tetragonal (P42/nmc) Hf0.75Zr0.25O2 with uncompensated vacancies on 3.12% of the O sites, stress-free, one quasi-random Hf24Zr8O62 cell by r2SCAN (remark: not checked against measurements) => smallest of the three pseudocubic lattice parameters 5.060 angstrom, intermediate pseudocubic lattice parameter 5.066 angstrom, longest pseudocubic lattice constant 5.197 angstrom
tetragonal (P42/nmc) ZrO2 with Bi on 18.8% of the cation sites and compensating vacancies on 4.69% of the O sites, stress-free, one quasi-random Zr26Bi6O61 cell by LDA (remark: not checked against measurements) => smallest of the three pseudocubic lattice parameters 5.107 angstrom, intermediate pseudocubic lattice parameter 5.133 angstrom, longest pseudocubic lattice constant 5.144 angstrom
Si-substituted HfO₂ in the antipolar orthorhombic Pbca structure (6.25% of cation sites) with uncompensated vacancies on 1.56% of the O sublattice, fully relaxed, single Hf₃₀Si₂O₆₃ SQS by PBEsol (remark: not checked against measurements) => smallest of the three pseudocubic lattice parameters 4.981 angstrom, intermediate pseudocubic lattice parameter 5.050 angstrom, longest pseudocubic lattice constant 5.197 angstrom
Sr-doped m-ZrO₂ (P21/c), 6.25 cat% Sr, with 3.12% compensating O vacancies, in-plane lattice fixed to the polar phase's (111) plane at +2% biaxial strain, most stable orientation of this phase, one Zr₃₀Sr₂O₆₂ special quasirandom structure by PBEsol (remark: not checked against measurements) => smallest of the three pseudocubic lattice parameters 5.012 angstrom, intermediate pseudocubic lattice parameter 5.163 angstrom, longest pseudocubic lattice constant 5.331 angstrom
monoclinic (P21/c) HfO2 with Al on 6.25% of the cation sites, Ti on 3.12% of the cation sites and compensating vacancies on 1.56% of the O sites, stress-free, one quasi-random Hf29Al2TiO63 cell by LDA (remark: not checked against measurements) => smallest of the three pseudocubic lattice parameters 5.038 angstrom, intermediate pseudocubic lattice parameter 5.096 angstrom, longest pseudocubic lattice constant 5.217 angstrom
polar Pca2₁ orthorhombic HfO₂, in-plane cell vectors of the polar phase's (011) plane scaled by +1% biaxial strain, own orientation of lowest energy by r2SCAN (remark: not checked against measurements) => smallest of the three pseudocubic lattice parameters 5.032 angstrom, intermediate pseudocubic lattice parameter 5.068 angstrom, longest pseudocubic lattice constant 5.299 angstrom
antipolar o-Hf₀.₅Zr₀.₅O₂ (Pbca) with Si substituted at 6.25% of the cation sites, in-plane lattice fixed to the polar phase's (111) plane at +2% biaxial strain, most stable orientation of this phase, one Hf₁₅Zr₁₅Si₂O₆₄ special quasirandom structure by r2SCAN (remark: not checked against measurements) => smallest of the three pseudocubic lattice parameters 5.077 angstrom, intermediate pseudocubic lattice parameter 5.113 angstrom, longest pseudocubic lattice constant 5.273 angstrom
tetragonal (P42/nmc) ZrO2 with Sc on 12.5% of the cation sites and Nb on 12.5% of the cation sites, stress-free, one quasi-random Zr24Sc4Nb4O64 cell by HSE06 (remark: not checked against measurements) => smallest of the three pseudocubic lattice parameters 5.058 angstrom, intermediate pseudocubic lattice parameter 5.067 angstrom, longest pseudocubic lattice constant 5.209 angstrom
tetragonal (P42/nmc) Hf0.5Zr0.5O2 with Ti on 9.38% of the cation sites, stress-free, one quasi-random Zr15Hf14Ti3O64 cell by LDA (remark: not checked against measurements) => smallest of the three pseudocubic lattice parameters 4.999 angstrom, intermediate pseudocubic lattice parameter 5.013 angstrom, longest pseudocubic lattice constant 5.131 angstrom
tetragonal (P42/nmc) HfO2 with Er on 6.25% of the cation sites and compensating vacancies on 1.56% of the O sites, clamped to the polar phase's (001) plane at -2% biaxial strain, in its own lowest orientation, one quasi-random Hf30Er2O63 cell by r2SCAN (remark: not checked against measurements) => smallest of the three pseudocubic lattice parameters 4.943 angstrom, intermediate pseudocubic lattice parameter 5.125 angstrom, longest pseudocubic lattice constant 5.155 angstrom
t-phase (P42/nmc) ZrO₂ with La and Ti dopants on 6.25% and 3.12% of the cation sites and compensating vacancies on 1.56% of the O sublattice, fully relaxed, single Zr₂₉La₂TiO₆₃ SQS by r²SCAN+rVV10 (remark: not checked against measurements) => smallest of the three pseudocubic lattice parameters 5.121 angstrom, intermediate pseudocubic lattice parameter 5.127 angstrom, longest pseudocubic lattice constant 5.202 angstrom
(La, Mo):HfO₂, antipolar orthorhombic Pbca, La/(all cations) = 12.5%, Mo/(all cations) = 6.25%, fully relaxed, single Hf₂₆La₄Mo₂O₆₄ SQS by PBEsol (remark: not checked against measurements) => smallest of the three pseudocubic lattice parameters 5.078 angstrom, intermediate pseudocubic lattice parameter 5.120 angstrom, longest pseudocubic lattice constant 5.280 angstrom